Simulation summary

When Fe4RhPd3 in P4/mmm is calculated with PET-OMat-S (machine-learned potential), the lowest zone-center optical phonon frequency (negative if imaginary) is 64.99 cm-1. When Rb$_{2}$LiNF$_{6}$ in Fm$\bar{3}$m is calculated with LDA, the lowest zone-center optical phonon frequency (negative if imaginary) is -270.8 cm-1, the direction-averaged optical dielectric constant is 3.147, the n$_{avg}$ (long-wavelength limit, mean over directions) is 1.774 and the signed birefringence (n$_{ε}$ − n$_{ω}$) is 0.000. We ran PET-MAD-S 1.6 (machine-learned potential) on ordered Hg$_{0.8}$Cd$_{0.2}$S$_{0.6}$Se$_{0.4}$ in R3m and found that its lowest zone-center optical phonon frequency (negative if imaginary) is -118.3 cm-1. We ran PET-MAD-S 1.6 (machine-learned potential) on Ba$_{4}$Ru$_{2}$SO$_{7}$ in C2/m and found that its lowest zone-center optical phonon frequency (negative if imaginary) is -71.86 cm-1. When Mn$_{6}$O in P$\bar{3}$1m is calculated with PET-OMat-S (machine-learned potential) (remark: doubtful: it relaxed to a cell whose proportions differ from the given one's by over 8%), the lowest zone-center optical phonon frequency (negative if imaginary) is 97.28 cm-1. When Sr$_{2}$Sn$_{2}$Bi in Cmmm is calculated with PBEsol, the lowest zone-center optical phonon frequency (negative if imaginary) is 17.75 cm-1. When KAg$_{3}$HfTe$_{4}$ in P$\bar{4}$3m is calculated with AM05, the lowest zone-center optical phonon frequency (negative if imaginary) is 37.40 cm-1, the direction-averaged optical dielectric constant is 5.921, the n$_{avg}$ (long-wavelength limit, mean over directions) is 2.433 and the signed birefringence (n$_{ε}$ − n$_{ω}$) is 0.000. We ran PBEsol on PtCoO$_{2}$ in R$\bar{3}$m (-1.5% uniaxial deformation along [0001]) and found that its lowest zone-center optical phonon frequency (negative if imaginary) is 162.8 cm-1. We ran PBEsol on magnesium iron hydride in Fm$\bar{3}$m (applied [110]–[001] shear of +4.5%) and found that its lowest zone-center optical phonon frequency (negative if imaginary) is 198.4 cm-1. We ran PBEsol on TiRuRhTl in F$\bar{4}$3m and found that its lowest zone-center optical phonon frequency (negative if imaginary) is 175.7 cm-1. When LaPd$_{4}$Ag in F$\bar{4}$3m is calculated with PET-OMat-S (machine-learned potential), the lowest zone-center optical phonon frequency (negative if imaginary) is 23.69 cm-1. We ran PET-OMat-S (machine-learned potential) on ScInGe in Cmcm and found that its lowest zone-center optical phonon frequency (negative if imaginary) is 61.19 cm-1. We ran SOGGA on TiPdAu in I4mm and found that its lowest zone-center optical phonon frequency (negative if imaginary) is 140.6 cm-1. When CdGaBiTe in R3m is calculated with PET-OMAD-S (machine-learned potential), the lowest zone-center optical phonon frequency (negative if imaginary) is 27.56 cm-1. When titanium monosilicide in Cmmm (+0.5% uniaxial deformation along [001]) is calculated with MACE-MPA-0 (machine-learned potential), the lowest zone-center optical phonon frequency (negative if imaginary) is 147.6 cm-1. We ran PBEsol on VAu in P21/m and found that its lowest zone-center optical phonon frequency (negative if imaginary) is 37.02 cm-1. When ordered AgInS$_{1.5}$Te$_{0.5}$ in C2 is calculated with SG4, the lowest zone-center optical phonon frequency (negative if imaginary) is 21.95 cm-1. When C$_{7}$H$_{10}$O$_{5}$ in P2$_{1}$ (at 6 GPa) is calculated with r²SCAN+D3(BJ), the lowest zone-center optical phonon frequency (negative if imaginary) is 64.65 cm-1. We ran PET-OMat-S (machine-learned potential) on La$_{3}$GeN in Pm$\bar{3}$m and found that its lowest zone-center optical phonon frequency (negative if imaginary) is 76.50 cm-1. We ran r2SCAN on ordered Sc$_{0.2}$Al$_{0.4}$Ga$_{0.4}$N in Imm2 and found that its lowest zone-center optical phonon frequency (negative if imaginary) is 116.0 cm-1. When SrCd$_{5}$ in F$\bar{4}$3m is calculated with LDA, the lowest zone-center optical phonon frequency (negative if imaginary) is 56.54 cm-1. When ordered Cd$_{0.2}$Hg$_{0.6}$Mg$_{0.2}$Te in R3m is calculated with MACE-MPA-0+D3(BJ) (machine-learned potential), the lowest zone-center optical phonon frequency (negative if imaginary) is 17.03 cm-1. When carbonyl sulfide in R3m is calculated with rVV10, the lowest zone-center optical phonon frequency (negative if imaginary) is 105.0 cm-1. We ran HSE06 on MgPd$_{2}$Ag in Fm$\bar{3}$m and found that its lowest zone-center optical phonon frequency (negative if imaginary) is 125.4 cm-1. We ran PET-OMAD-S (machine-learned potential) on Zr5TaGe4 in P4/m and found that its lowest zone-center optical phonon frequency (negative if imaginary) is 98.41 cm-1. We ran PET-MAD-S 1.6 (machine-learned potential) on Mg3Pd4Ga2 in P-3m1 and found that its lowest zone-center optical phonon frequency (negative if imaginary) is 68.12 cm-1. We ran PET-OMat-S (machine-learned potential) on Ba2SbSiAs in P21/m and found that its lowest zone-center optical phonon frequency (negative if imaginary) is 29.96 cm-1. When CoPtGe8 in C222 is calculated with PET-OMat-S (machine-learned potential), the lowest zone-center optical phonon frequency (negative if imaginary) is 75.16 cm-1. We ran r2SCAN on Ag3Hg in Pm-3m and found that its lowest zone-center optical phonon frequency (negative if imaginary) is 79.44 cm-1. When CoNi$_{4}$ in I4/m is calculated with MACE-MPA-0 (machine-learned potential), the lowest zone-center optical phonon frequency (negative if imaginary) is 179.5 cm-1. When PdCuSn6 in R-3 is calculated with MACE-MPA-0 (machine-learned potential), the lowest zone-center optical phonon frequency (negative if imaginary) is 35.29 cm-1. When LiZrRhPb in F$\bar{4}$3m is calculated with PET-OMat-S (machine-learned potential), the lowest zone-center optical phonon frequency (negative if imaginary) is 141.6 cm-1.